First-principles data

Formula	System	Functional	Remark	C 1s binding energy (referenced to the vacuum level of the adsorbate-free surface, calibrated to one measured line) [eV]
ZrO2(-111) (monoclinic, hydroxylated, bridging OH at 4.5 nm⁻²)	C atom (bonded to 3 H and O) of intact adsorbed Hf(MeCp)2Me(OMe), adsorbate coverage of 0.75 per nm²	r2SCAN ΔSCF on r2SCAN+rVV10 geometries	its lab check passed, but had no case like this	290.73
Si(100)-(2×1), with one F on each dimer atom	C atom (in C2H8NSi; bonded to 3 H and N; one of 2 alike) of reacted SiH3(NMe2) (split into C2H8FNSi (with F from the slab, with no bond to the surface) and H (on Si)), coverage 0.85 per nm²	HSE06 ΔSCF on r2SCAN+rVV10 geometries	its lab check passed, but had no case like this; other products may be lower	291.45